First-principles data

Calculations on AuCd-type MoPt with PBEsol yield a distance from platinum to the furthest atom in its first coordination sphere of 2.810 Å.